HfZr₃O₈ (Amm2, orthorhombic) ((001) plane strained biaxially by -3%, remaining dimensions unchanged) was studied in vdW-DF-cx (remark: doubtful), where its hole mass (harmonic mean over directions) equals 1.181 m_e.
Within PBEsol, MgCdZn4O6 (P3m1) is found to have a hole mass (harmonic mean over directions) of 0.557 m_e, a shear modulus (Hill average) of 34.16 GPa, a Young's modulus (Hill average) of 94.27 GPa, an elastic constant C11 of 178.4 GPa and an elastic constant C12 of 106.9 GPa.
Within BLYP, PbSrZr₂O₆ (P4/mmm, tetragonal) (remark: doubtful) is found to have a hole mass (harmonic mean over directions) of 1.634 m_e.
CdZn3Se2Te2 (Pm) (at 1 GPa) was studied in LDA (remark: doubtful), where its hole mass (harmonic mean over directions) equals 0.438 m_e.
Within PBEsol, NaLaHfSnO6 (I-4) (+0.8% uniaxial strain along [110]) is found to have a hole mass (harmonic mean over directions) of 1.772 m_e, an energy relative to the unstrained cell of 0.544 meV/atom and a uniaxial stress, positive in tension of 1.877 GPa.
Within LDA, SnSiO₄ (C2, monoclinic) (remark: doubtful) is found to have a hole mass (harmonic mean over directions) of 6.150 m_e.
HfGeO4 (Cmmm) was studied in PBE, where its hole mass (harmonic mean over directions) equals 1.795 m_e.
SnGe6SeTe6 (Cm) was studied in PBEsol, where its hole mass (harmonic mean over directions) equals 0.260 m_e.
HgPb3STe3 (Pmm2) was studied in LDA (remark: doubtful: the gap is so narrow that the bands may be inverted), where its hole mass (harmonic mean over directions) equals 0.073 m_e.
Zn₅SSe₂Te₂ (Imm2, orthorhombic) (-1.6% uniaxial strain parallel to [100]) was studied in LDA, where its hole mass (harmonic mean over directions) equals 0.190 m_e.
AuSbV₂O₇ (C2, monoclinic) was studied in LDA+U (remark: doubtful), where its hole mass (harmonic mean over directions) equals 1.931 m_e.
Within PBE, cubic perovskite SrZrO₃ (remark: doubtful) is found to have a hole mass (harmonic mean over directions) of 1.311 m_e.
Li₂TaNbO₆ (R3, rhombohedral) (external pressure of 3 GPa) was studied in r2SCAN, where its hole mass (harmonic mean over directions) equals 2.173 m_e.
Within PBEsol, YZnGaO4 (R3m) (-1.6% biaxial strain in the (10-10) plane) (remark: doubtful) is found to have a hole mass (harmonic mean over directions) of 1.578 m_e.
Within r2SCAN, AlN is found to have a hole mass (harmonic mean over directions) of 0.704 m_e.
LiSiNO (Pca2₁, orthorhombic) (-1.2% uniaxial strain parallel to [010]) was studied in PBE, where its hole mass (harmonic mean over directions) equals 2.207 m_e, its energy relative to the unstrained cell equals 0.697 meV/atom and its uniaxial stress, positive in tension equals -1.877 GPa.
A sheet of WMoS2Te2 (+4.8% biaxial strain in its plane) was studied in rev-vdW-DF2, where its hole mass (harmonic mean over directions) equals 2.068 m_e, its energy relative to the unstrained cell equals 55.51 meV/atom and its mean in-plane stress, positive in tension equals 5.174 N/m.
CaTlAlN₂ (Cm, monoclinic) was studied in PBE (remark: doubtful), where its hole mass (harmonic mean over directions) equals 1.460 m_e.
ScGaAlN3 (P3m1) (+3.6% shear strain between [1-100] and [11-20]) was studied in PBE, where its hole mass (harmonic mean over directions) equals 0.602 m_e, its energy relative to the unstrained cell equals 6.372 meV/atom and its shear stress equals 5.704 GPa.
Cs₂NaYCl₆ (Fm-3m, cubic) (keeping the Cs₂NaLaCl₆ lattice) was studied in PBEsol (remark: doubtful), where its hole mass (harmonic mean over directions) equals 1.961 m_e.
Within LDA, InSbSe₃ (R3m, rhombohedral) (remark: doubtful: the gap is so narrow that the bands may be inverted) is found to have a hole mass (harmonic mean over directions) of 0.302 m_e.
MgZn₄O₅ (I-4m2, tetragonal) ((110) plane strained biaxially by +3%, remaining dimensions unchanged) was studied in PBEsol, where its hole mass (harmonic mean over directions) equals 0.517 m_e, its energy relative to the unstrained cell equals 17.47 meV/atom and its mean in-plane stress, positive in tension equals 7.699 GPa.
Within rev-vdW-DF2, Ge₄S₂SeTe (Pm, monoclinic) is found to have a hole mass (harmonic mean over directions) of 0.595 m_e.
Within PBE, jadeite (NaAlSi2O6) (C2/c) is found to have a hole mass (harmonic mean over directions) of 2.703 m_e.